Computed values

A surface Zn atom (bonded to 3 O, and to Cl of the adsorbate; 1.6 Å below the adsorbate-free surface's top heavy atom) beside reacted MoO2Cl2 (split into ClHMoO3 (with OH from the slab, with no bond to the surface) and Cl (on Zn)) on wurtzite ZnO(10-10) hydroxylated to 3.0 terminal and 3.0 bridging OH plus 3.0 adsorbed H2O per nm² (coverage 0.75 per nm²) was studied in HSE06 ΔSCF on r²SCAN+rVV10 geometries (remark: its lab check passed, but had no case like this; other products may be lower), where its Zn 2p3/2 BE shift from the substrate signal equals 0.59 eV.